CH3CCH2 adsorbed on Al-terminated NiAl(100) by optB88-vdW//rev-vdW-DF2 (remark: the same calculation in rev-vdW-DF2 missed its lab check) -> formation energy relative to CH₄(g) and H₂(g) 1.70 eV
interstitial Cl near the interface of HfO2/SiO2 on Si(001) (model 2), 1.7 Å into the amorphous SiO2 from interface 4, the lower (001) face of Si against SiO2, bonded to 1 Si at charge +1, bonded to 1 Hf + 1 Si at charge -1, Fermi level at the VBM of Si, against Cl2 molecules by HISS (remark: one site in one model; its depth differs with its charge; not checked against measurements) -> defect formation energy in charge state -1 0.29 eV